First-principles data

[r2SCAN+rVV10] fluorine adatom on ruthenium (0001) (remark: this method missed its lab check on barriers; the program warned about an electronic state): ΔE_hop, easy direction = 0.093 eV
[RPBE] a single Ag adatom on Cu(111) (remark: the same calculation in r2SCAN+rVV10 missed its lab check on barriers): ΔE_hop, easy direction = 0.037 eV